Calculated properties

Calculations on TiSi15S32 (I-4, no. 82) with B3LYP yield a net moment of 0.00 μB/atom.